formula & space group & method & crystal density [g/cm³] & ⟨d$_{NN}$⟩ [Å] & length of lattice vector a [Å] & b-axis lattice constant [Å] & lattice parameter c [Å] & average distance from Al to its 4 nearest neighbors [Å] \\
\hline
Al4PAs2Sb & Amm2 & DFT (PBE) & 3.489 & 2.464 & 4.102 & 8.214 & 11.60 & 2.515 \\